MACE-MPA-0 (machine-learned potential) run on Ga2In2V [Fmmm, No. 69] finished: average volume per atom = 22.0 A^3/atom